DFT results

According to r²SCAN, the (001) surface of Ir5Ga4Bi in P4/mmm has a work function of 4.1 eV.
According to PBE, Cs1 Pb4 Rh1 in P4/nbm has an energy of formation of -0.2 eV per atom.
At the HSE06 level, ordered BaZr0.5Ti0.5O3 in Fm-3m shows a calculated least direct gap of 3.87 eV.
According to r²SCAN, the (112) surface of ThRh2Si2 in I4/mmm has a work function of 4.0 eV.
According to r²SCAN+U ΔSCF (by force constants at a structure that a learned potential relaxed and DFT didn't), ordered Na0.25Li0.75I in Pm-3m has a width of Eu²⁺'s emission band at 300 K of 117 meV.
At the r²SCAN level, Cu2 Si2 Ti1 in Immm shows a net moment of 0.0 μB per atom.
According to r²SCAN, the (010) face of fergusonite lutetium tantalate in C2/c (against: SiC) has a semilocal ionisation energy of 8.01 eV and a semilocal electron affinity of 3.39 eV.
At the r²SCAN+rVV10 level, Ba1 Be1 Se2 in C2/c shows a volume of 25 Å³ per atom.
At the r²SCAN level, fluorite-type platinum dialuminide in Fm-3m shows a net moment of 0.0 μB per atom.
At the r²SCAN level, the (01-12) face of dihafnium nitride in P-3m1 shows a surface energy of 2.2 J/m².
According to r²SCAN, GaHf5N6 in R-3m has a net moment of 0.0 μB per atom.
At the r²SCAN level, LaPtGe in Pnma (no spin) shows a volume of 22 Å³ per atom.